DFT results

## BaC2 (C2/c)
HSE results
average distance from the Ba site to its 10 nearest neighbors: 3.204 Å